Calculated properties

We ran r2SCAN on SrBiO$_{3}$ (No. 14) (+3% (010) biaxial strain) and found that its median energy of optical transitions is 3.933 eV, its elastic strain energy is 15.22 meV per atom and its average in-plane stress (tensile positive) is 5.187 GPa. We ran PBEsol on Sn2Cd6S7Se (P3m1) and found that its median energy of optical transitions is 4.400 eV. We ran r2SCAN on ordered Hf$_{0.25}$Ti$_{0.75}$O$_{2}$ (No. 89) and found that its median energy of optical transitions is 6.356 eV. We ran HLE17 on GaNaTe2 (P-4m2) (biaxially strained by +0.5% in the (001) plane) and found that its median energy of optical transitions is 4.744 eV. When NiAs-type BaO (P63/mmc) (-2.4% biaxial strain in the (11-20) plane) is calculated with TASK, the median energy of optical transitions is 9.796 eV. We ran PBEsol on PbHfSe$_{3}$ (No. 38) and found that its median energy of optical transitions is 2.756 eV. When CaCdMo$_{2}$O$_{8}$ (No. 82) is calculated with r2SCAN, the median energy of optical transitions is 7.561 eV. When Ca$_{2}$OsBiO$_{6}$ (No. 148) (-3% (0001) biaxial strain) is calculated with HSE12 (remark: doubtful: the result may have an error that comes from the set-up or the analysis), the median energy of optical transitions is 7.538 eV.